Simulation summary

Sn substituting for Ga near the a-HfO2/a-InGa3Zn2O8 interface (0.4 Å into the amorphous InGa3Zn2O8 from interface 2, at a site bonded to 4 O, Fermi level at the VBM of amorphous InGa3Zn2O8, against grey Sn and α-Ga) was studied in HSE06 (remark: one site in one model; not converged with the cell's size; a hybrid's energy for a metal is a doubtful reference; not checked against measurements), where its ΔEf, charge state -1 equals 5.62 eV.
Within r²SCAN+rVV10//rev-vdW-DF2, H(ads) on Ir(211) with an existing CO coverage of 9.1 nm⁻² (simulation cell of 1.09 nm² in the surface plane) (remark: the same calculation in rev-vdW-DF2 missed its lab check on clean surfaces) is found to have an energy of formation from H2(g) of -0.60 eV and a change in adsorbate binding energy from the clean surface (positive = weakened, negative = strengthened) of 0.32 eV.
fluorine incorporated in place of oxygen in an amorphous oxide of In, Ga and Zn in the atomic ratio 5:1:3 (O site coordinated by two Zn (1.99, 2.12 Å) and two In (2.08, 2.19 Å) in the pristine host, Fermi level at CBM, relative to ½F2 and ½O2) was studied in HSE06 (relaxed in HSE06) (remark: a learned potential made the glass; not checked against measurements; one site in one model; may include the glass's own relaxation), where its ΔEf (charge +1) equals -1.17 eV.
Within r²SCAN, V_O near the interfaces of a HfO2/SiO2 bilayer on Si(001) (1.8 Å into the amorphous HfO2 from interface 3, the second interface of SiO2 with HfO2, at a site bonded to 3 Hf, Fermi level at the VBM of Si, against O2 molecules) (remark: one site in one model; not checked against measurements) is found to have a ΔEf, charge state +1 of 5.90 eV and a ΔEf, charge state 0 of 6.90 eV.
Cu(CH3NC(CH2)NCH3) adsorbed on Al/Cu-terminated θ-CuAl2(101) was studied in RPBE//rev-vdW-DF2 (remark: the same calculation in rev-vdW-DF2 missed its lab check), where its formation energy referenced to solid Cu and gas-phase CH4, NH3 and H2 equals 5.63 eV.
O interstitial defect in amorphous Ga2O3 (site whose q = 0 relaxed structure is a peroxide, Ga–O distances 1.95 and 1.97 Å to one O and 1.91 and 2.03 Å to its partner, n-type limit with EF at the CBM, ½O2 reservoir) was studied in r²SCAN (remark: a learned potential made the glass; not checked against measurements, and a related check on crystals missed; one site in one model; includes a lasting rearrangement of the glass), where its ΔEf (charge -2) equals -2.12 eV.
Within rev-vdW-DF2, NiCp adsorbed on Ni/Si-terminated NiSi(111) precovered with 10.4 O per nm² (simulation cell of 1.16 nm² in the surface plane) (remark: this method missed its lab check on clean surfaces; the layer has a lower arrangement that the search missed; the search may have missed a lower arrangement of the layer; may include a further rebuilding of the surface) is found to have an E_f [reference phases: Ni(s), CH4(g), H2(g)] of 4.89 eV and a change in adsorbate binding energy from the clean surface (positive = weakened, negative = strengthened) of 0.82 eV.
Within HISS, W on Si's site near the interface of SiO2 on Si3N4 (1.2 Å into the amorphous SiO2 from interface 2, at a site bonded to 1 N + 3 O, Fermi level at the VBM of amorphous Si3N4, against bcc W and Si) (remark: one site in one model; includes a wider rearrangement of the stack; a hybrid's energy for a metal is a doubtful reference; not checked against measurements) is found to have a ΔEf, charge state -1 of 8.79 eV.
interstitial H near the interface of SiO2 on Si(111) (2.0 Å into the amorphous SiO2 from interface 1, bonded to 1 O at charge +1, bonded to 1 Si at charge -1, Fermi level at the VBM of Si, against H2 molecules) was studied in HSE06 (remark: one site in one model; its depth differs with its charge; not checked against measurements), where its ΔEf, charge state -1 equals 2.12 eV.
Within HSE06+D3(BJ), an extra hydrogen atom in an interstitial position near the boundary between HfO2 (amorphous) and MoS2 (monolayer) (0.4 Å into the monolayer MoS2 from interface 2, bonded to 1 O at charge +1, bonded to 1 S at charge -1, Fermi level at the VBM of monolayer MoS2, against H2 molecules) (remark: one site in one model; not checked against measurements) is found to have a ΔEf, charge state +1 of -2.83 eV, a ΔEf, charge state 0 of 1.46 eV and a ΔEf, charge state -1 of 3.19 eV.
Within rev-vdW-DF2, SiH2I(ads) on CoSi(100) (Co/Si-terminated, precovered with Cp at 1.9 × 10¹⁴ cm⁻²) (simulation cell of 1.56 nm² in the surface plane) (remark: this method missed its lab check on clean surfaces) is found to have a formation energy referenced to gas-phase SiH4, HI and H2 of -2.62 eV.
Within r²SCAN+rVV10//rev-vdW-DF2, Al(C2H5)F on the Al-terminated (100) surface of NiAl (remark: the same calculation in rev-vdW-DF2 missed its lab check) is found to have a formation energy referenced to solid Al and gas-phase CH4, HF and H2 of -1.60 eV.
Within r²SCAN, O vacancy in the vicinity of the a-HfO2/a-La2O3 interface (depth 3.5 Å in a-La2O3 from interface 1, site with 4 La bonds, Fermi level at the a-La2O3 valence-band maximum, referenced to O2 molecules) (remark: one site in one model; the defect moves or rebonds away from this site; not converged with the cell's size; a lower structure may be missing; not checked against measurements) is found to have a ΔEf, charge state +2 of -0.71 eV.
Within RPBE//rev-vdW-DF2, adsorbed HCO on the ruthenium (0001) surface already bearing 1.9 methylcyclopentadienyl groups per square nanometer (simulation cell of 1.59 nm² in the surface plane) (remark: the same calculation in rev-vdW-DF2 missed its lab check on clean surfaces; an adsorbed state may be short-lived) is found to have a formation energy referenced to gas-phase CH4, H2O and H2 of 1.81 eV.
Within HSE06, near-interface H interstitial in Si2N2O/Si(001) (depth 0.5 Å into Si measured from interface 1, 1 Si neighbours bonded at charge +1, 1 Si at charge -1, Fermi energy at the Si VBM, H2-molecule reference) (remark: one site in one model; not checked against measurements) is found to have a ΔEf, charge state 0 of 0.95 eV.
Within HSE06 (relaxed in HSE06), Cl on O's site in amorphous In-Ga oxide (In:Ga = 3:1) (at an O site originally bonded to In at 2.15 Å, In at 2.16 Å, In at 2.17 Å, In at 2.21 Å, Fermi level at the conduction band minimum, against ½Cl2 and ½O2) (remark: a learned potential made the glass; not checked against measurements; one site in one model; includes a lasting rearrangement of the glass) is found to have a ΔEf (charge +1) of 1.84 eV.
Within rev-vdW-DF2, atomic N on Cl-precovered Rh(111) (6.0 Cl/nm²) (simulation cell of 1.01 nm² in the surface plane) (remark: this method missed its lab check on clean surfaces) is found to have a formation energy relative to NH3(g) and H2(g) of 0.95 eV and a change in adsorbate binding energy from the clean surface (positive = weakened, negative = strengthened) of 0.60 eV.
Within HISS, H interstitial in the interfacial region of HfO2 on Ga-terminated (001) GaAs (0.1 Å into the amorphous HfO2 from interface 2, the lower cation-terminated (001) face of GaAs against HfO2, bonded to 1 O at charge +1, bonded to 1 Ga + 1 Hf at charge -1, Fermi level at the VBM of GaAs, against H2 molecules) (remark: one site in one model; the H stays a proton, with its electrons on the stack's own atoms; not checked against measurements) is found to have a ΔEf, charge state 0 of 1.27 eV.
Within r²SCAN, interstitial H near the SiO2/4H-SiC interfaces on both polar faces (model 3) (2.0 Å into the amorphous SiO2 from interface 2, the C face, (000-1), of 4H-SiC against SiO2, bonded to 1 C at charge +1, bonded to 1 C at charge -1, Fermi level at the VBM of 4H-SiC, against H2 molecules) (remark: one site in one model; includes a wider rearrangement of the stack; its depth differs with its charge; not checked against measurements) is found to have a ΔEf, charge state -1 of 0.84 eV.
atomic O adsorbed on Si-terminated CoSi2(111) precovered with 9.9 N per nm² (1.12 nm² cell) was studied in RPBE//rev-vdW-DF2 (remark: the same calculation in rev-vdW-DF2 missed its lab check on clean surfaces; the surface itself rearranges; an adsorbed state may be short-lived; may include a further rebuilding of the surface), where its formation energy relative to H2O(g) and H2(g) equals -0.97 eV and its change in adsorbate binding energy from the clean surface (positive = weakened, negative = strengthened) equals -1.16 eV.
Within HSE06, oxygen interstitial near the heterointerface of an amorphous SiO2 film on amorphous InGaZnO4 (5.7 Å into the amorphous InGaZnO4 from interface 1, bonded to 1 In + 1 O + 1 Zn at charge +2, bonded to 2 Ga + 1 In + 1 Zn at charge -2, Fermi level at the VBM of amorphous InGaZnO4, against O2 molecules) (remark: one site in one model; includes a wider rearrangement of the stack; the defect moves or rebonds away from this site; not converged with the cell's size; its depth differs with its charge; not checked against measurements) is found to have a ΔEf, charge state -2 of 5.17 eV.
Within r²SCAN+rVV10//rev-vdW-DF2, RuCl adsorbate on RuSi(110) in the CsCl structure, terminated by both Ru and Si, carrying 14.4 preadsorbed Si per nm² (simulation cell of 0.97 nm² in the surface plane) (remark: the same calculation in rev-vdW-DF2 missed its lab check on clean surfaces; an adsorbed state may be short-lived) is found to have an E_f [reference phases: Ru(s), HCl(g), H2(g)] of -1.56 eV and a change in adsorbate binding energy from the clean surface (positive = weakened, negative = strengthened) of -1.72 eV.
Within r²SCAN, near-interface H interstitial in SiO2/Ge(001) (0.4 Å into the amorphous SiO2 from interface 2, bonded to 1 O at charge +1, bonded to 1 O at charge -1, Fermi level at the VBM of Ge, against H2 molecules) (remark: one site in one model; not checked against measurements) is found to have a ΔEf, charge state +1 of 0.21 eV.
CHCCHCC adsorbed on the O-precovered (6.6 nm⁻²), Al/Co-terminated CoAl(110) surface (simulation cell of 0.91 nm² in the surface plane) was studied in r²SCAN+rVV10//rev-vdW-DF2 (remark: the same calculation in rev-vdW-DF2 missed its lab check on clean surfaces; the layer rearranges into a higher form than its reference, and a lower one may exist; the slab's lower magnetic state isn't used), where its formation energy relative to CH4(g) and H2(g) equals 7.19 eV and its change in adsorbate binding energy from the clean surface (positive = weakened, negative = strengthened) equals 0.76 eV.
a near-interface Si vacancy in HfO2/Si(001) (3.0 Å into the Si from interface 2, the lower (001) face of Si against HfO2, at a site bonded to 4 Si, Fermi level at the VBM of Si, against Si) was studied in HSE06 (remark: one site in one model; a nearby site is lower; a lower state of another sort isn't counted; not converged with the cell's size; not checked against measurements), where its ΔEf, charge state +1 equals 3.43 eV.
an O vacancy near the interface of SiO2 on the polar faces of Al0.25Ga0.75N (4.7 Å into the amorphous SiO2 from interface 2, the N face, (000-1), of Al0.25Ga0.75N against SiO2, at a site bonded to 2 Si, Fermi level at the VBM of Al0.25Ga0.75N, against O2 molecules) was studied in r²SCAN (remark: one site in one model; its rebonding leaves an atom further out short of a bond; not checked against measurements), where its ΔEf, charge state +2 equals 3.62 eV and its ΔEf, charge state +1 equals 5.24 eV.
Within rev-vdW-DF2, Hf(CH3)(NH2)Cp2 adsorbed on Hf/N-terminated HfN(100) (remark: this method missed its lab check) is found to have a formation energy referenced to solid Hf and gas-phase CH4, NH3 and H2 of 7.58 eV.
Within RPBE//rev-vdW-DF2, Ru(CH3C(CH)C(CH2)CH3) adsorbed on Al/Ru-terminated RuAl(110) (remark: the same calculation in rev-vdW-DF2 missed its lab check; some starts fell apart, so it may be short-lived) is found to have an E_f [reference phases: Ru(s), CH4(g), H2(g)] of 7.49 eV.
CH3C(CH)OH adsorbed on Al/Cu-terminated η2-CuAl (001) (b < c < a axis convention) was studied in rev-vdW-DF2 (remark: this method missed its lab check; some starts fell apart, so it may be short-lived), where its formation energy referenced to gas-phase CH4, H2O and H2 equals 2.41 eV.
Within rev-vdW-DF2, CH3O adsorbed on Mo(321) precovered with 1.2 C6H6 per nm² (1.67 nm² cell) (remark: this method missed its lab check on clean surfaces) is found to have a formation energy referenced to gas-phase CH4, H2O and H2 of -0.81 eV.
atomic H adsorbed on Ni-terminated δ-Ni2Si(100) (axes b < a < c) precovered with 1.9 Cl per nm² (simulation cell of 1.05 nm² in the surface plane) was studied in optB88-vdW//rev-vdW-DF2 (remark: the same calculation in rev-vdW-DF2 missed its lab check on clean surfaces), where its energy of formation from H2(g) equals -0.14 eV and its change in adsorbate binding energy from the clean surface (positive = weakened, negative = strengthened) equals 0.08 eV.
Within r²SCAN+rVV10//rev-vdW-DF2, Cp adsorbed on Si-terminated NiSi2(111) precovered with 5.2 CH3 per nm² (1.15 nm² cell) (remark: the same calculation in rev-vdW-DF2 missed its lab check on clean surfaces) is found to have a formation energy relative to CH4(g) and H2(g) of 6.45 eV and a change in adsorbate binding energy from the clean surface (positive = weakened, negative = strengthened) of 0.59 eV.